DD-PBE0 on HSE06 geometries predicts that N on O's site next to Ta on Hf's site in monoclinic HfO2 (P21/c) (charge -1, spin 1/2, on the O site with 4 Hf at a mean 2.20 Å, about C1 symmetry, nucleus: O with 3 Hf at 2.14 to 2.22 Å and 1 Ta at 2.18 Å, 2.18 Å from the atom with the most spin) has an isotropic ¹⁷O hyperfine constant A_iso of 0.63 MHz, a ¹⁷O dipolar hyperfine coupling T (A∥ = a_iso + 2T) of -5.27 MHz, a ¹⁷O CQ of -1.39 MHz and a local spin population from Voronoi analysis of 0.051 electrons.